{"formula": "diamond cubic Si", "sg": "Fd-3m", "case": "Au on Si's site next to interstitial vanadium (V, which isn't a vacancy), charge +2, spin 1, about C2v symmetry, nucleus: Si with 4 Si at 2.35 to 2.42 Å and 1 V at 2.77 Å, 2.77 Å from the atom with the most spin, mean of 4 alike", "xc": "hybrid DFT (HSE06)", "Voronoi atomic spin population ρ [electrons]": 0.046, "s contribution to the site's PAW-sphere spin magnetisation [electrons]": 0.001, "site-projected net spin of p character (PAW sphere) [electrons]": 0.017, "d-projected spin magnetization within the atom's PAW sphere [electrons]": -0.002}
{"formula": "amorphous In-Ga-Zn-O (In:Ga:Zn = 2:1:3)", "case": "O atom (neighbours Zn at 1.94 Å (which has 4 O), Ga at 2.01 Å (5 O), Zn at 2.12 Å (4 O), In at 2.33 Å (6 O); 3.14 Å from the defect) at an O vacancy (charge +2; the missing O was bonded to 2 Ga and 2 Zn; nearest metals Ga at 1.9 Å, Zn at 2.4 Å, Ga at 2.4 Å, Zn at 2.5 Å and Zn at 3.6 Å)", "xc": "r²SCAN with half a core hole", "remark": "such values missed their lab check; a learned potential made the glass; includes a lasting rearrangement of the glass", "O K-edge NEXAFS onset shift referenced to the same atom without the defect [eV]": 0.00, "O K-edge XAS spectral centroid relative to that of the same atom in the absence of the defect [eV]": -0.36}
{"formula": "polar orthorhombic (Pca21) Hf0.5Zr0.5O2 with Na on 6.25% of the cation sites and compensating vacancies on 4.69% of the O sites", "case": "stress-free, one quasi-random Hf15Zr15Na2O61 cell, single domain, axis 1 the long one and 3 along the polarization as counted from fluorite", "xc": "DFT (PBEsol)", "remark": "not checked against measurements", "33 component of the piezoelectric strain tensor d [pm/V]": -1.3, "31 component of the piezoelectric strain tensor d [pm/V]": 4.4, "32 component of the piezoelectric strain tensor d [pm/V]": -5.2, "15 component of the piezoelectric strain tensor d [pm/V]": 3.0, "24 component of the piezoelectric strain tensor d [pm/V]": 11.8, "film piezoelectric modulus d33,f under substrate clamping, along c [pm/V]": -1.82}
{"formula": "reaction AlCl* → Al* + Cl* on Al/Cu-terminated η2-CuAl(001) (axes b < c < a)", "xc": "harmonic transition-state theory on r²SCAN+rVV10//rev-vdW-DF2", "remark": "the same calculation in rev-vdW-DF2 missed its lab check on barriers", "log10 k_fwd (s⁻¹) at 200 °C": 7.8, "log10 k_fwd (s⁻¹) at 300 °C": 8.7, "log10 k_fwd (s⁻¹) at 400 °C": 9.2, "log10 k_b (s⁻¹ per site, unit coverages) at 300 °C": 7.8, "log10 of the reactive sticking coefficient at 300 °C": 0.0}
{"formula": "NH/TiN(111) (1 ML, bulk-continuation N sites)", "case": "C atom (in C4H13N2Si; bonded to 3 H and N; one of 4 alike) of the adsorbed product of the step N-H* + SiH(NMe2)3 → N-SiH(NMe2)2* + HNMe2, surface coverage 1.08 nm⁻²", "xc": "PBEsol ΔSCF on r²SCAN+rVV10 geometries", "remark": "not checked against measurements; an idealized termination; the product may have lower forms; the hole is probably overscreened in this small cell", "ΔBE(C 1s) vs. C bonded to 3 H and N in SiH(NMe2)3(g) (adsorbate-free surface work function added) [eV]": -1.74}
{"formula": "Cd-doped AlSb (F-43m, 2.7×10²⁰ cm⁻³, 1.56% of Al sites substituted)", "case": "ordered array of neutral impurities with -43m local symmetry, at the pure host's r2SCAN+rVV10 lattice parameters", "xc": "DFT (r2SCAN)", "remark": "not checked against measurements", "mean NN distance d_NN of Cd [angstrom]": 2.759, "Cd displacement from the substitutional site [angstrom]": 0.00, "avg. NN bond length of the replaced host atom (undoped) [angstrom]": 2.667}
{"formula": "ionization of [Ru(C2H8N2)(H2O)4]²⁺ in water to H⁺ and the conjugate base [Ru(C2H8N2)(OH)(H2O)3]⁺", "case": "ligand, in any protonation state: ethylenediamine", "xc": "ωB97M-V/SMD//B3LYP-D4 with 12 explicit outer waters", "remark": "this method missed its lab check; the method's mean absolute error on like measurements is 1.6 log units", "−log K_a at 25 °C": 9.2, "standard Gibbs free energy of reaction at 25 °C [kJ mol⁻¹]": 52.5}
{"formula": "the gas-phase protolysis RuF5 + (CH3)3CNH2 → Ru((CH3)3CNH)F4 + HF", "xc": "PBE0-D3(BJ)//ωB97X-D3(BJ)", "remark": "the same calculation in ωB97M-V missed its lab check on transition metals' reaction enthalpies", "heat of reaction ΔH at 298 K [kJ mol⁻¹]": -132.9}
{"formula": "wurtzite AlN", "sg": "P63mc", "case": "Si on Al's site next to Zr on Al's site, charge +1, spin 1/2, about C1 symmetry, nucleus: Al with 4 N at 1.86 to 1.95 Å, 3.27 Å from the atom with the most spin", "xc": "r²SCAN on HSE06 geometries", "remark": "the sign means little, as η is near 1", "aluminum-27 nuclear quadrupole coupling eQV_zz/h [MHz]": 4.18}
{"formula": "aqueous Ge-O scission with HF as the etching species (GeH(SiH3)2-OH cluster for SiGe)", "case": "explicit solvation by 3 further H2O, 1 mol dm⁻³ etchant, by an associative mechanism", "xc": "ωB97M-V/SMD//B3LYP-D4", "remark": "this method missed its lab check; the change with temperature is unreliable", "maximum Gibbs energy rise from the reactants or any minimum to a later transition state at 80 °C [kJ mol⁻¹]": 72.3, "log10(k_Eyring/s⁻¹) per bond at 80 °C with 1 mol/L etchant": 2.2}
{"formula": "amorphous GaZnO_x (Ga/Zn = 2/1)", "case": "O atom (of a hydroxyl; neighbours Ga at 1.89 Å (which has 4 O), Zn at 2.03 Å (4 O), Zn at 2.35 Å (3 O); H at 1.002 Å; 1.0 Å from the defect) at interstitial H (charge -1; as a hydroxyl; nearest metals Ga at 2.5 Å, Zn at 2.5 Å, Zn at 2.5 Å, Zn at 2.6 Å and Ga at 2.7 Å)", "xc": "r²SCAN ΔSCF", "remark": "a learned potential made the glass; metals trap two of the electrons; includes a lasting rearrangement of the glass; without the cell's charged background, about 0.2 eV higher per unit of positive charge", "O 1s chemical shift in binding energy, referenced to the average of all O sites in the defect-free film [eV]": 1.35}
{"formula": "anion-doped polar o-HfO2 with 3.12% of the anion sites occupied by C and 3.12% of the O sites vacant as charge compensation", "case": "σ = 0, Hf32C2O60 supercell", "xc": "DFT-LDA", "mean static dielectric constant at fixed strain": 22.9, "static k value along the long a-axis at fixed strain": 20.0, "static relative permittivity ε_r along the b axis at constant strain": 25.1, "ε_c at fixed strain (static, polar axis)": 23.6}